PBEsol ΔSCF on r2SCAN+rVV10 geometries predicts that a surface Al atom (bonded to 9 Al, and to Cu of the adsorbate; 0.1 Å below the adsorbate-free surface's top heavy atom; one of 3 alike) beside the adsorbed product of the step Cu(acac)2 → Cu(acac)* + acac* on clean Al(111) surface (coverage 0.91 per nm²) (remark: its lab check passed, but had no case like this; the product may have lower forms) has an Al 2p3/2 core-level binding energy relative to EF (calibrated against one experimental peak) of 72.49 eV and an EB(Al 2p3/2) − EB(substrate Al 2p3/2) of -0.15 eV.